Calculated properties

When tetragonal tantalum phosphide (space group I41md, #109) (under uniaxial strain of -1.6% in the [110] direction) is calculated with B1WC, the ΔE vs. the undeformed cell is 6.141 meV per atom and the uniaxial stress (+ tensile, − compressive) is -7.673 GPa.

We ran r2SCAN+D3(BJ) on V3ZrS5Te3 (space group P3m1) and found that its cell volume per atom is 21.7 Å3/atom.